Q: What does DFT-PBEsol give for the band of the bend of OH bonded to Ga (mixed with the bend of OH bonded to two Zn; one mode per cell) at the reacting site after the step O-H* + O-ZnEt* → (O)2Zn* + C2H6 (earlier: ZnEt2 binds at O-H and loses Et as C2H6) on amorphous InGaZnO4 with 6.9 OH per nm² (1.2 nm² cell) (remark: not checked against measurements; one small patch, and a learned potential made the glass; the product may have lower forms; rough, from few k-points)?
A: The infrared band strength per cell, summed over the two in-plane axes is 79 km/mol.

Q: What does r2SCAN ΔSCF on r2SCAN+rVV10 geometries give for an F atom (in F5W; bonded to W; accepting an H bond from O; one of 4 alike) of the adsorbed product of the step O-H* + WF6 → O-WF5* + HF on hydroxylated wurtzite ZnO(10-10), with 3.0 terminal OH, 3.0 bridging OH and 3.0 H2O per nm² (coverage 0.75 per nm²) (remark: not checked against measurements; the product may have lower forms; less sure, as electrons probably drifted into a level that the hole pulls down)?
A: The F 1s core-electron binding energy shift (ΔCEBE) relative to F bound to W in an isolated WF6 molecule is -2.68 eV and the final-state component ΔE_final of the F 1s shift from F bonded to W in WF6 gas is -1.00 eV.

Task: estimate the optB88-vdW//rev-vdW-DF2 result for the reaction Ir(CH2CHCH2)3* → Ir(CH2CHCH2)2* + CH2CHCH2* on Ir(111) precovered with 3.7 NH per nm² (1.61 nm² cell) (remark: the same calculation in rev-vdW-DF2 missed its lab check on clean surfaces' barriers; counts from the reactant's rearranged layer; the top may be too high, as its layer is in a higher form than the reactant's; the search may have missed a lower arrangement of the layer; DFT didn't follow the whole path; the saddle is mainly another motion than the bond's breaking; it binds differently on the clean surface; the clean surface's value is doubtful).
Answer: change in transition-state energy from the clean surface, with both energies relative to the gas 1.18 eV

Q: What does HISS give for Co at the Sn position in cassiterite (SnO2) (M_tot = 3 μ_B at q = 0, M_tot = 4 μ_B at q = -1, metastable state at q = 0)?
A: The ΔQ (0/-1) is 1.63 amu^½ Å and the largest shift in atomic position between the relaxed 0 and -1 charge states is 0.13 Å.

Task: estimate the harmonic transition-state theory on r2SCAN+rVV10//rev-vdW-DF2 result for the reaction Al(CH3)2Cl* + ZrCl4* → Al(CH3)2Cl2* + ZrCl3* on Al-terminated D023-ZrAl3(110) (remark: the same calculation in rev-vdW-DF2 missed its lab check on barriers; the saddle is only one stage's, and another may be higher; DFT didn't follow the whole path).
Answer: base-10 logarithm of the per-site forward rate constant in s⁻¹ at 200 °C and unit coverages -1.6, base-10 logarithm of the per-site forward rate constant in s⁻¹ at 300 °C and unit coverages 1.1, base-10 logarithm of the per-site forward rate constant in s⁻¹ at 400 °C and unit coverages 3.0 and log10 of the reverse rate constant in s⁻¹ at 300 °C, per site at unit coverages 8.8

Q: What does PBE0-D3(BJ)//ωB97X-D3(BJ) give for the reactant complex of the gas-phase abstraction MoO2(acac)2 + CH3 → MoO2(CH3C(O)CHC(CH2)O)(acac) + CH4 (doublet; acac: acetylacetonate) (remark: not checked against measurements)?
A: The enthalpy at 298 K with respect to the infinitely separated reactants is -8.5 kJ/mol.

Q: What does PBEsol on HSE06 geometries give for a substitutional Ge impurity next to a substitutional Se impurity in Si (charge +1, spin 1/2, about C3v symmetry, nucleus: Si with 3 Si at 2.34 to 2.35 Å and 1 Se at 2.51 Å, 4.21 Å from the atom with the most spin, mean of 3 alike) (remark: probably depends on the cell's size)?
A: The ∫(ρ↑ − ρ↓) dV over the atom's Voronoi cell is 0.087 electrons.

Task: estimate the DFT-HSE06 result for Mn on Hf's site in HfSiO4 [I41/amd] (charge +1, spin 2, about Cs symmetry, nucleus: Si with 4 O at 1.57 to 1.66 Å, 3.52 Å from the atom with the most spin) (remark: the ground state is unsure).
Answer: ∫(ρ↑ − ρ↓) dV over the atom's Voronoi cell -0.015 electrons, atomic s spin population ρ_s (PAW sphere) -0.004 electrons, local p-channel spin population (PAW-sphere projection) -0.010 electrons and atomic d spin population ρ_d (PAW sphere) -0.005 electrons

Task: estimate the binary-encounter-Bethe (BEB) theory on G0W0 levels//ωB97X-D3(BJ) result for gaseous GeH(OH) (name: hydrido(hydroxo)germanium) (remark: not checked against measurements).
Answer: electron kinetic energy at the ionisation cross-section peak (E_peak) 68 eV

Task: estimate the DD-r2SCAN result for P at the Si position next to a vacancy on the Si sublattice in alpha-quartz SiO2 (lowest-energy configuration for each charge state) (remark: depends on the cell's size; not checked against measurements).
Answer: relaxation volume of the defect with charge 0 -10.5 Å3

Q: What does DFT-PBEsol give for nickel at the coincidence-lattice interface of ruthenium (0001) with the nitrogen-terminated (111) face of TiN (one solute per 1.01 nm² of interface, lattice-matched at 16:13 surface cells with a 13.9° twist, mismatch strain of 0.3% and 0.3% taken up by TiN) (remark: the same calculation in r2SCAN missed its lab check; an idealized interface, with no sites tried inside the TiN)?
A: The ΔW_sep per solute atom (Rice-Wang), solute on the TiN fracture surface, negative for embrittlement is -0.07 eV.

Q: What does r2SCAN+rVV10 give for a C atom (bonded to 3 H and N; one of 6 alike) of intact adsorbed HfCp(NMe2)3 on pristine p(2×2)-reconstructed Ge(100) with buckled dimers (0.78 nm⁻² coverage) (remark: partly dissociated, with a bond stretched by over 18%)?
A: The smallest bond length d(C–H) is 1.09 Å, the d_max(C–H) is 1.10 Å, the C–N bond length is 1.49 Å and the height above the topmost non-hydrogen atom of the adsorbate-free surface is 0.9 Å.

Q: What does DFT-r2SCAN give for the recoil ejection of TiF4 from the surface of initially bare TiN(100), with N replaced by 3 F at 2.8 per nm² (outward-normal kick to the whole TiF4 group incl. shared ligands, 1 Ti-N and 4 F-Ti bonds to the surface, Ti 0.20 Å below the highest atom, 0.71 nm² cell, 0 K)?
A: The average net atomic charge (Bader) per Ti atom bonded to it before the recoil is applied is 1.80 e.

Task: estimate the PBEsol on HSE06 geometries result for N at the O position next to Sr at the La position in hexagonal La2O3 [P-3m1] (charge +3, spin 1/2, on the O site with 4 La at a mean 2.39 Å, about C1 symmetry, nucleus: La with 6 O at 2.36 to 2.60 Å and 1 N at 2.68 Å, 2.68 Å from the atom with the most spin, mean of 2 alike).
Answer: ∫(ρ↑ − ρ↓) dV over the atom's Voronoi cell 0.005 electrons

Task: estimate the HISS result for Fe_Ga near the SiO2/GaN polar-face interfaces (depth 3.2 Å in the GaN, Ga-polar (0001) face against SiO2, interface 1) (remark: one site in one model; one charge is only metastable).
Answer: ε(+1/0) − E_VBM, GaN -0.16 eV

Task: estimate the r2SCAN+rVV10//rev-vdW-DF2 result for the dissociation step *CCHCHCHC → *CHCHCHC + *C on the (100) facet of Rh (remark: the same calculation in rev-vdW-DF2 missed its lab check).
Answer: barrier height from the adsorbed reactant to the transition state 1.39 eV